Q: What does r2SCAN on r2SCAN+rVV10 geometries give for a surface N atom (bonded to 3 H and Si; donating 2 H bonds to Cl, donating an H bond to N; 0.9 Å below the adsorbate-free surface's top heavy atom) beside intact adsorbed TaCl5 on amorphous Si3N4 with 4.3 NH2 and 4.3 NH per nm² (coverage 0.86 per nm²) (remark: one small patch, and a learned potential made the glass; the surface is metastable, as it has a lower form; a bond of the surface opens)?
A: The net Bader charge of the nitrogen atom in the ground state is -1.56 e and the N Bader charge (core-hole state, incl. hole charge) is -1.49 e.